crystal	symmetry	system	method	remark	result
Co3 Ir1 Ni3	R3m	-	DFT (r2SCAN)	-	theoretical electronic band gap 0.00 eV
Fe4 O13 Sb5	P-1	lattice parameters set to Fe$_4$As$_5$O$_{13}$ values	DFT-PBEsol	-	theoretical electronic band gap 0.00 eV
Co2 Fe1 Rh1	I-4m2	-	hybrid DFT (HSE06)	doubtful: it relaxed to a cell whose proportions differ from the given one's by over 8%	formation enthalpy -0.29 eV atom⁻¹
Fe1 Pt1 Sc4	P4/mmm	-	PET-OMat-S (machine-learned potential)	-	lowest optical phonon frequency at Γ (imaginary shown as negative) 59.93 1/cm
Mo1 Ti2	C2/m	-	SevenNet-l3i5 (machine-learned potential)	-	formation enthalpy -0.16 eV atom⁻¹
HfZrO$_4$ (HZO)	I4$_1$/a	-1% (001) biaxial strain	DFT-PBEsol	-	a-axis length 4.998 Å; unit cell dimension c 10.35 Å; calculated density 8.571 g/cm^3; nearest-neighbor distance averaged over all atoms 2.050 Å; minimum distance from Hf to its nearest neighbors 2.047 Å; distance from hafnium to the furthest atom in its first coordination sphere 2.047 Å
K1 Te2 Ti1	R3m	-	TPSS	doubtful: it includes the strain energy of another functional's geometry	formation enthalpy -0.87 eV atom⁻¹
Sb2 W1 Zr6	P-62m	-	DFT (r2SCAN)	-	calculated density 8.118 g/cm^3; nearest-neighbor distance averaged over all atoms 2.879 Å; a-axis length 7.846 Å; unit cell dimension c 3.740 Å; average W-site bond length (6 nearest neighbors) 2.702 Å
Cu4 Ir1 Ti1	F-43m	+2.4% (001) biaxial strain	DFT-PBEsol	-	theoretical electronic band gap 0.00 eV
FeCl3	-	sheet	HSEsol	not the ground state	theoretical electronic band gap 2.71 eV
Ba1 Bi4 Ca1 Mg4	Cmme	-	DFT (r2SCAN)	-	electron effective mass 0.34 m_0
O5 Sb1 Sr1 V1	P-1	-	DFT (LDA)	-	theoretical electronic band gap 2.43 eV
Cl2 Cs1 I1 Li2	I-42m	-	hybrid DFT (HSE06)	-	electron effective mass 0.40 m_0
La1 Pt4 Si1	Cmmm	-	vdW-DF-cx	-	DOS near E$_F$ (about ±0.2 eV) 0.444 states/eV per atom
Cs2 Cu2 Te4 Zr1	C222	-2.25% (001) biaxial strain, out-of-plane dimension fixed	revM11	-	theoretical lowest direct bandgap 6.772 eV
Cr2 Pd3 Pt3	Fmmm	opposite spins on successive (001) layers	DFT (r2SCAN)	-	net magnetization 0.00 μ_B/atom
alpha-oxygen	C2/m	-4.5% (100) biaxial strain	rVV10	doubtful	harmonic mean of the directional hole effective masses 4.270 m_0
In6 Se5	C2/m	-	DFT-PBEsol	-	calculated density 6.411 g/cm^3; nearest-neighbor distance averaged over all atoms 2.846 Å; a-axis length 6.987 Å; unit cell dimension b 12.01 Å; unit cell dimension c 7.079 Å; conventional-cell β 109.1 degrees
BiAlO3	R-3c	-	DFT (r2SCAN)	-	formation enthalpy -2.29 eV atom⁻¹
C11b Cr2Al	I4/mmm	+1% uniaxial strain along [100]	DFT-PBEsol	-	DOS near E$_F$ (about ±0.2 eV) 0.856 states/eV per atom; average band velocity magnitude at E$_F$ 2.716 10⁵ m/s; total energy per atom referenced to zero strain 1.096 meV per atom; uniaxial stress σ (positive in tension) 2.849 GPa
CHI$_3$	P6$_3$	pressure: 8 GPa	GLLB-SC	-	electron effective mass 0.43 m_0
F14 In2 Sb1 Sc3	Imm2	pressure: 20 GPa	hybrid DFT (HSE06)	-	theoretical electronic band gap 4.25 eV
Lu2TeS	R3m	-	DFT (r2SCAN)	-	aggregate shear-wave velocity V$_S$ 2.403 km/s; Θ$_D$ (elastic) 279.1 K; average band velocity magnitude at E$_F$ 3.703 10⁵ m/s
ZrHf3Si3Ge	Pm	on the lattice of ZrTi3Si3Ge	DFT (LDA)	-	DOS near E$_F$ (about ±0.2 eV) 0.244 states/eV per atom
AuCu3-type PuAl$_3$	-	+4.5% (001) biaxial strain	MACE-MPA-0 (machine-learned potential)	-	cell volume per atom 20.7 Å³/atom
Nb1 Ni1 Si3	Cmmm	+1.6% strain along [001], no Poisson relaxation	DFT (r2SCAN)	-	nearest-neighbor distance averaged over all atoms 2.283 Å; minimum distance from Nb to its nearest neighbors 2.730 Å; distance from niobium to the furthest atom in its first coordination sphere 3.343 Å
Ca1 Mg1 Pt4	F-43m	-	DFT-PBEsol	-	DOS near E$_F$ (about ±0.2 eV) 0.817 states/eV per atom
Sn1 U1	R-3m	-	DFT-PBEsol	-	a-axis length 3.082 Å; unit cell dimension c 16.54 Å; calculated density 13.06 g/cm^3; nearest-neighbor distance averaged over all atoms 3.082 Å; minimum distance from Sn to its nearest neighbors 3.082 Å; distance from tin to the furthest atom in its first coordination sphere 3.281 Å
I1 In2 Li1 S3	Cm	-	DFT (r2SCAN)	-	cell volume per atom 27.5 Å³/atom
C$_{16}$H$_{30}$Si$_2$	P-1	pressure: 0.5 GPa	DFT-PBEsol	doubtful	electron effective mass 6.16 m_0
Ag1 Ni2 Sn2	I4$_1$/amd	-	DFT-PBE	-	maximum local spin moment 0.000 μB
Ge7 Si1	P-4m2	uniaxial strain ∥ [100]: +2%	PET-OMAD-S (machine-learned potential)	-	cell volume per atom 22.6 Å³/atom